When Ir5CuZn6 in Cmmm is calculated with DFT (r2SCAN), the CIELAB lightness L* is 78, the CIE 1976 a* coordinate is 2, the CIELAB yellow-blue coordinate b* is 1 and the chroma C* is 3.